{"compound": "gallium nitride", "system": "vacant gallium site neighboring tin incorporated on the gallium sublattice (Va_Ga–Sn_Ga), charge -1, spin 1/2, about C1 symmetry, nucleus: Ga with 4 N at 1.92 to 1.96 Å, 1.92 Å from the atom with the most spin, the lower in isotropic coupling's size of 2 such", "method": "r²SCAN on HSE06 geometries", "⁶⁹Ga quadrupole coupling constant [MHz]": 13.4, "spin-up minus spin-down electron count in the atom's Voronoi cell [electrons]": -0.006}